Computed values

a-SiO2 with a surface OH coverage of 4.1 per nm², reaction O-H* + CoCp(CO)2 → O-Co(CO)2* + CpH (CoCp(CO)2 = dicarbonyl(cyclopentadienyl)cobalt), slab cell with a surface area of 1.45 nm²; ωB97M-V//r²SCAN+rVV10 (remark: not checked against measurements; one patch of a glass that a learned potential made; other bonds change too; the slab has a lower form); reaction energy (from the separated reactants to the adsorbed products) 0.18 eV; reaction energy (from the separated reactants to the separated products) 0.86 eV; desorption energy of the gaseous product 0.68 eV